First-principles data

Formula & Symmetry & Case & Method & Remark & Result \\
\hline
trigonal IrRu & P-3m1, No. 164 & (10-10) surface plane, 7.0 Å film & r2SCAN+rVV10 & - & work function 5.22 eV \\
orthorhombic RhW3B3 & Cmcm, No. 63 & - & DFT (PBEsol) & - & DOS near EF (about ±0.4 eV) 0.407 states/eV per atom \\
monoclinic AuPdBa4 & C2/c, No. 15 & (001) surface plane, 12.7 Å film & optB88-vdW & doubtful: it includes the strain energy of another functional's geometry & specific surface energy 0.53 J m-2 \\
monoclinic Ni2Fe3Mn & C2/m, No. 12 & - & MEAM (force field) & - & lowest optical-branch frequency at the BZ center (negative for an imaginary mode) 14.37 1/cm \\
triclinic Al4Ca3SrO10 & P1, No. 1 & - & SevenNet-0 (machine-learned potential) & doubtful: the cell and its end members may not have kept one structure & alloy formation enthalpy from the Ima2 parent compounds Ca2Al2O5 and Sr2Al2O5 3.195 meV per atom \\
orthorhombic Pb2SrF6 & Immm, No. 71 & (001) surface plane, 18.6 Å film & DFT (PBEsol) & - & electron affinity χ 2.11 eV \\
rhombohedral Al6Zn2ScHf3 & R3m, No. 160 & - & DFT (PBEsol) & - & DOS near EF (about ±0.4 eV) 0.546 states/eV per atom; alloy formation enthalpy from the R-3m parent compounds Sc2ZnAl3 and Hf2ZnAl3 10.96 meV per atom \\
tetragonal PtRhMo & I4mm, No. 107 & (110) surface plane, 3.9 Å film & DFT (r2SCAN) & - & specific surface energy 2.61 J m-2 \\
rhombohedral AgAu2RhSc4 & R-3m, No. 166 & (11-20) surface plane, 11.8 Å film & hybrid DFT (HSE06) & - & DOS near EF (about ±0.2 eV) 0.590 states/eV per atom \\
monoclinic In4Se3S & P2/m, No. 10 & - & DFT (LDA) & - & directionally averaged hole effective mass (harmonic mean) 0.150 m_0 \\
tetragonal K4H3F & I4/mmm, No. 139 & V_H⁰ defect (site 2 of 2), 32-atom cell, from the pure elements & DFT (PBEsol) & - & energy of formation 1.11 eV \\
cubic Hg3MgTe4 & P-43m, No. 215 & - & DFT (r2SCAN) & - & unit-cell parameter a 6.544 angstrom \\